Simulation summary

crystal  space group  system  method  mean outward NN displacement Δr around the defect [Å]  largest host-atom relaxation distance [Å]
CuAlSnO4  Imma, No. 74  neutral Sn_Al center, simulation box of 28 atoms  GGA-PBE  0.313  0.364
TaMoS3Te  P3m1, No. 156  neutral Va_Mo center, simulation box of 24 atoms  PBE+D3(BJ)  0.019  0.088
BeCdSi2P4  I-4, No. 82  neutral Va_Be center, simulation box of 32 atoms  GGA-PBE  -0.064  0.079
HfZr2TiSi4  Pm, No. 6  neutral Zr_Ti center, simulation box of 32 atoms  r²SCAN  0.046  0.057
L10 NiFe  P4/mmm, No. 123  neutral Va_Ni center, simulation box of 32 atoms  r²SCAN  -0.018  0.029
Sc4InN5  R-3m, No. 166  neutral Va_Sc center (site 2 of 2), simulation box of 30 atoms  GGA-PBEsol  0.160  0.164
In3Ga4AlP8  Pm, No. 6  neutral P_In center (site 2 of 3), simulation box of 32 atoms  GGA-PBE  0.014  0.882
WMoN2  P3m1, No. 156  neutral Va_Mo center (site 1 of 2), simulation box of 32 atoms  DFT-LDA  0.020  0.166
β-cobalt monoaluminide  -  neutral Co_Al center, simulation box of 32 atoms  r²SCAN  -0.017  0.017
Mg2Sn2As3  R3m, No. 160  neutral Mg_Sn center (6-fold site), simulation box of 28 atoms  GGA-PBE  -0.046  0.178
Ga3Al4As7  Cm, No. 8  neutral Al_Ga center (site 1 of 3), simulation box of 42 atoms  GGA-PBE  -0.007  0.009
SnGe7  I-42m, No. 121  neutral Va_Ge center (site 3 of 3), simulation box of 32 atoms  GGA-PBE  -0.434  0.437
NaLiNb2O6  R3, No. 146  neutral Li_Nb center (site 2 of 2), simulation box of 40 atoms  GGA-PBE  0.038  0.335
Ge5SiN8  I-4, No. 82  neutral Va_Ge center (site 1 of 2), simulation box of 28 atoms  r²SCAN  -0.003  0.081
HfSnTe4  I-4, No. 82  neutral Va_Sn center, (001)-oriented, in-plane biaxial strain of -1.2%, supercell size 30 atoms  GGA-PBE  -0.838  1.267
ReO3-type tungstia  -  neutral Va_O center, simulation box of 32 atoms  GGA-PBEsol  0.104  0.104
GaAlO3  P1, No. 1  neutral Va_O center (site 2 of 6), simulation box of 30 atoms  GGA-PBE  -0.028  0.146
PbSnSe2  R-3m, No. 166  neutral Pb_Sn center, simulation box of 28 atoms  GGA-PBEsol  0.047  0.050
W4SSe7  P3m1, No. 156  neutral Va_W center (site 1 of 4), simulation box of 36 atoms  PBE+D3(BJ)  -0.061  0.065
alpha-lithium aluminium oxide  -  neutral Va_Li center, -0.75% equibiaxial strain in (0001) ∥ cubic {111}, supercell size: 28 atoms  GGA-PBEsol  0.048  0.060
MgZn2O3  P31m, No. 157  neutral Va_O center (next to 4 Zn), simulation box of 36 atoms  GGA-PBEsol  -0.207  0.249
Ga3P2As  Imm2  neutral Ga-on-As antisite, 30-atom cell  GGA-PBEsol  -0.009  0.112
YNbMo4  F-43m, No. 216  neutral Y_Nb center, simulation box of 24 atoms  GGA-PBEsol  0.034  0.046
NbMo2TaS8  P-6m2  neutral S-on-Mo antisite, 36-atom cell  PBE+D3(BJ)  0.073  0.126